First-principles data

Crystal	Space group	Theory	Result
B4 Rh4 Sr1	P4₂/n	DFT (r2SCAN)	ħω_p (intraband, unscreened) 3.06 eV; minimum unscreened plasma energy over polarizations 1.88 eV; lowest plasmon energy ħω_pl 17.58 eV; solar absorptance αs (opaque) 49 %; VLT (10 nm film) 24 %; width of the hyperbolic region 0.00 eV
Pd1 Th2	I4/mcm	DFT (r2SCAN)	absorption cross section per unit volume of a small sphere in water from 400 to 700 nm 13 μm²/μm³; absorption cross section per unit volume of a small sphere in water from 700 to 1350 nm 2.8 μm²/μm³